First-principles data

Task: estimate the r2SCAN result for BaP3 (C2/m).
Answer: compression modulus 46 GPa

Task: estimate the r2SCAN+SOC result for tetragonal SnCa₄Te₅ (I4/mmm, #139).
Answer: magnitude of the valence-band spin splitting 0.00 meV, linear spin-splitting coefficient for holes 0.00 eV Å, spin splitting of the conduction band 0.00 meV and spin-splitting parameter α of the conduction band 0.00 eV Å

Task: estimate the r2SCAN+rVV10 result for monoclinic Ag₂KSb₂ (C2/m, #12).
Answer: L* value 70, a* (CIELAB colour) -2, CIE 1976 b* coordinate 2 and C*ab 3

Task: estimate the r2SCAN result for the Mössbauer hyperfine parameters of 121Sb in trigonal Al₃Ca₃SbSi₂O₁₄ (P321, #150).
Answer: Sb isomer shift relative to InSb 8.66 mm/s, nuclear quadrupole coupling constant of antimony 1.68 mm/s, main component Vzz of the EFG tensor at Sb -3.83 ×10²¹ V/m² and η of the EFG at Sb 0.00

Q: What does r2SCAN give for Li4SiO4 (Cmcm)?
A: The hole effective mass along [001] is 2.3 mₑ, the hole mass along the a-axis is 7.3 mₑ and the hole effective mass along b is 11 mₑ.

Q: What does r2SCAN give for monoclinic IrTe₂ (C2/m, #12)?
A: The avg. Bader charge (Ir) is -0.40 e and the avg. Bader charge (Te) is 0.20 e.

Task: estimate the r2SCAN+U result for SrFeRhO6 (P312).
Answer: Fe 3d orbital occupancy per atom 5.6, mean energy of the filled iron 3d states measured from the valence band edge -5.94 eV, Rh 4d orbital occupancy per atom 6.6, mean energy of the filled rhodium 4d states measured from the valence band edge -4.30 eV, O 2p orbital occupancy per atom 4.9 and mean energy of the filled oxygen 2p states measured from the valence band edge -3.17 eV

Task: estimate the r2SCAN result for orthorhombic AlLi₅Cl₈ (Cmmm, #65).
Answer: mean Li Bader volume 3.6 Å3, mean Al Bader volume 4.2 Å3 and mean Cl Bader volume 30.2 Å3

Q: What does r2SCAN+rVV10 give for triclinic C₆H₈N₁₀S₂Zn (P1̄, #2)?
A: The me* is 7.90 mₑ.

Task: estimate the r2SCAN+U result for monoclinic Pu₂MgK₃O₉ (Cm, #8).
Answer: magnetic moment per atom 0.07 Bohr magnetons per atom

Q: What does r2SCAN give for orthorhombic TaNd₃O₇ (Cmcm, #63)?
A: The splitting of the top two valence bands is 0.07 eV.

Q: What does r2SCAN+SOC give for orthorhombic In₂Ba₃TeO₉ (Immm, #71)?
A: The magnitude of the valence-band spin splitting is 0.00 meV, the linear spin-splitting coefficient for holes is 0.00 eV Å, the spin splitting of the conduction band is 0.00 meV and the spin-splitting parameter α of the conduction band is 0.00 eV Å.